r²SCAN predicts that a Zn atom (bonded to 4 O; 3.84 Å from the defect) at an O vacancy holding one H (charge +1; as H on metal; the missing O was bonded to 1 Ga and 2 Zn; nearest metals Zn at 1.7 Å, Zn at 1.9 Å, Ga at 2.4 Å, Zn at 2.8 Å and Zn at 2.8 Å) in amorphous Ga-Zn oxide (Ga:Zn = 1:5) (remark: not checked against measurements; a learned potential made the glass; without the cell's charged background, about 0.2 eV higher per unit of positive charge; with the core hole its sign may differ) has an initial-state Zn 1s binding-energy shift (relative to its element's mean in the defect-free film) of -0.33 eV and an initial-state Zn 1s binding-energy shift (relative to the same atom without the defect) of -0.04 eV.

r²SCAN gives a Zn atom (bonded to 3 O and 1 H; to 4 O without the defect; 1.93 Å from the defect) at an O vacancy holding two H (charge 0; as two H on metals; the missing O was bonded to 2 Ga and 1 Zn; nearest metals Ga at 1.8 Å, Ga at 1.9 Å, Zn at 2.5 Å, Ga at 2.6 Å and Zn at 3.2 Å) in non-crystalline In–Ga–Zn oxide with [In]:[Ga]:[Zn] = 1:3:6 (remark: not checked against measurements; a learned potential made the glass; with the core hole its sign may differ) an initial-state Zn 1s binding-energy shift (relative to its element's mean in the defect-free film) of 0.59 eV and an initial-state Zn 1s binding-energy shift (relative to the same atom without the defect) of 0.73 eV.

r²SCAN predicts that a Zn atom (bonded to 4 O; 3.52 Å from the defect) at an O vacancy holding one H (charge -1; as H on metal; the missing O was bonded to 2 In and 2 Zn; nearest metals In at 1.9 Å, Zn at 2.1 Å, Zn at 2.1 Å, In at 2.2 Å and Zn at 3.5 Å) in amorphous InZnO_x (In/Zn = 1/2) (remark: not checked against measurements; a learned potential made the glass; it may ionize in a larger cell; metals trap two of the electrons, and in HSE06 such forms are almost never as stable as charge +1; without the cell's charged background, about 0.2 eV higher per unit of positive charge; with the core hole its sign may differ) has an initial-state Zn 1s binding-energy shift (relative to its element's mean in the defect-free film) of -0.09 eV and an initial-state Zn 1s binding-energy shift (relative to the same atom without the defect) of -0.14 eV.

r²SCAN gives a Zn atom (bonded to 5 O; 3.68 Å from the defect) at an O vacancy holding one H (charge +1; as H on metal; the missing O was bonded to 2 Ga and 1 Zn; nearest metals Ga at 1.8 Å, Zn at 2.2 Å, Ga at 2.9 Å, Zn at 3.1 Å and Zn at 3.2 Å) in non-crystalline In–Ga–Zn oxide with [In]:[Ga]:[Zn] = 1:1:2 (remark: not checked against measurements; a learned potential made the glass; includes a lasting rearrangement of the glass; without the cell's charged background, about 0.2 eV higher per unit of positive charge; with the core hole its sign may differ) an initial-state Zn 1s binding-energy shift (relative to its element's mean in the defect-free film) of -0.34 eV and an initial-state Zn 1s binding-energy shift (relative to the same atom without the defect) of -0.09 eV.

r²SCAN gives a Zn atom (bonded to 4 O; 3.32 Å from the defect) at an O vacancy with one H 3.9 Å away (charge -1; as H on metal; the missing O was bonded to 4 Zn; the metals nearest to the vacant site are Zn at 1.6 Å, Zn at 1.8 Å, Zn at 1.9 Å, Zn at 2.1 Å and Zn at 2.9 Å) in amorphous GaZnO_x (Ga/Zn = 1/2) (remark: not checked against measurements; a learned potential made the glass; it may ionize in a larger cell; metals trap two of the electrons, and in HSE06 such forms are almost never as stable as charge +1; without the cell's charged background, about 0.2 eV higher per unit of positive charge; with the core hole its sign may differ) an initial-state Zn 1s binding-energy shift (relative to its element's mean in the defect-free film) of 0.04 eV and an initial-state Zn 1s binding-energy shift (relative to the same atom without the defect) of -0.13 eV.

r²SCAN predicts that a Zn atom (bonded to 4 O; 3.79 Å from the defect) at an O vacancy holding one H (charge +1; as H on metal; the missing O was bonded to 1 In and 3 Zn; nearest metals Zn at 2.0 Å, Zn at 2.1 Å, In at 2.4 Å, Zn at 2.8 Å and Zn at 3.4 Å) in amorphous InZnO_x (In/Zn = 1/3) (remark: not checked against measurements; a learned potential made the glass; without the cell's charged background, about 0.2 eV higher per unit of positive charge; with the core hole its sign may differ) has an initial-state Zn 1s binding-energy shift (relative to its element's mean in the defect-free film) of -0.19 eV and an initial-state Zn 1s binding-energy shift (relative to the same atom without the defect) of 0.11 eV.

r²SCAN predicts that a Zn atom (neighbours O at 1.99, 1.99, 2.12 and 2.41 Å; H at 1.69 Å; nearest metal In at 2.97 Å; 1.69 Å from the defect) at interstitial H (charge -1; as H on metal; nearest metals Zn at 1.7 Å, Zn at 1.9 Å, In at 2.3 Å, Zn at 2.5 Å and Zn at 3.1 Å) in amorphous In-Ga-Zn oxide (In:Ga:Zn = 5:1:6) (remark: not checked against measurements; a learned potential made the glass; usually not the lowest form at this charge; includes a lasting rearrangement of the glass; without the cell's charged background, about 0.2 eV higher per unit of positive charge; with the core hole its sign may differ) has an initial-state Zn 1s binding-energy shift (relative to its element's mean in the defect-free film) of 0.44 eV and an initial-state Zn 1s binding-energy shift (relative to the same atom without the defect) of 0.47 eV.

r²SCAN predicts that a Zn atom (bonded to 4 O; to 5 O without the defect; 2.74 Å from the defect) at an O vacancy with one H 2.5 Å away (charge -1; as H on metal; the missing O was bonded to 2 In, 1 Ga and 1 Zn; the metals nearest to the vacant site are In at 1.8 Å, In at 1.9 Å, In at 2.7 Å, In at 3.3 Å and Ga at 3.6 Å) in non-crystalline In–Ga–Zn oxide with [In]:[Ga]:[Zn] = 5:1:3 (remark: not checked against measurements; a learned potential made the glass; it may ionize in a larger cell; metals trap two of the electrons, and in HSE06 such forms are almost never as stable as charge +1; without the cell's charged background, about 0.2 eV higher per unit of positive charge; with the core hole its sign may differ) has an initial-state Zn 1s binding-energy shift (relative to its element's mean in the defect-free film) of -0.01 eV and an initial-state Zn 1s binding-energy shift (relative to the same atom without the defect) of 0.26 eV.

r²SCAN gives a Zn atom (bonded to 5 O; to 4 O without the defect; 2.77 Å from the defect) at interstitial H (charge -1; as a hydroxyl; nearest metals Zn at 2.4 Å, Zn at 2.5 Å, Zn at 2.6 Å, Zn at 2.8 Å and In at 3.3 Å) in amorphous In-Zn oxide (In:Zn = 1:1) (remark: not checked against measurements; a learned potential made the glass; it may ionize in a larger cell; metals trap two of the electrons, and in HSE06 such forms are almost never as stable as charge +1; without the cell's charged background, about 0.2 eV higher per unit of positive charge; with the core hole its sign may differ) an initial-state Zn 1s binding-energy shift (relative to its element's mean in the defect-free film) of -0.19 eV and an initial-state Zn 1s binding-energy shift (relative to the same atom without the defect) of -0.31 eV.

r²SCAN gives a Zn atom (bonded to 4 O; 3.19 Å from the defect) at an O vacancy (charge +2; the missing O was bonded to 2 In and 1 Zn; nearest metals Zn at 2.3 Å, In at 2.3 Å, In at 2.5 Å, Zn at 3.0 Å and Zn at 3.1 Å) in amorphous InZnO_x (In/Zn = 5/1) (remark: not checked against measurements; a learned potential made the glass; without the cell's charged background, about 0.2 eV higher per unit of positive charge; with the core hole its sign may differ) an initial-state Zn 1s binding-energy shift (relative to its element's mean in the defect-free film) of -0.22 eV and an initial-state Zn 1s binding-energy shift (relative to the same atom without the defect) of 0.04 eV.

r²SCAN gives a Zn atom (bonded to 4 O; 2.98 Å from the defect) at interstitial H (charge +1; as a hydroxyl; nearest metals Zn at 2.4 Å, Zn at 2.5 Å, In at 2.6 Å, Zn at 2.6 Å and Zn at 3.0 Å) in amorphous InZnO_x (In/Zn = 2/1) (remark: not checked against measurements; a learned potential made the glass; without the cell's charged background, about 0.2 eV higher per unit of positive charge; with the core hole its sign may differ) an initial-state Zn 1s binding-energy shift (relative to its element's mean in the defect-free film) of 0.46 eV and an initial-state Zn 1s binding-energy shift (relative to the same atom without the defect) of 0.16 eV.

r²SCAN predicts that a Zn atom (bonded to 4 O; 3.76 Å from the defect) at an O vacancy (charge 0; the missing O was bonded to 4 Zn; nearest metals Zn at 1.6 Å, Zn at 1.9 Å, Zn at 1.9 Å, Zn at 3.0 Å and In at 3.6 Å) in amorphous In-Ga-Zn oxide (In:Ga:Zn = 1:1:4) (remark: not checked against measurements; a learned potential made the glass; with the core hole its sign may differ) has an initial-state Zn 1s binding-energy shift (relative to its element's mean in the defect-free film) of 0.17 eV and an initial-state Zn 1s binding-energy shift (relative to the same atom without the defect) of 0.33 eV.

r²SCAN gives a Zn atom (bonded to 4 O; 3.96 Å from the defect) at an O vacancy (charge 0; the missing O was bonded to 3 Ga; nearest metals Ga at 1.4 Å, Ga at 1.9 Å, Ga at 2.7 Å, Zn at 3.2 Å and Ga at 3.5 Å) in amorphous Ga-Zn oxide (Ga:Zn = 2:1) (remark: not checked against measurements; a learned potential made the glass; with the core hole its sign may differ) an initial-state Zn 1s binding-energy shift (relative to its element's mean in the defect-free film) of -0.52 eV and an initial-state Zn 1s binding-energy shift (relative to the same atom without the defect) of -0.31 eV.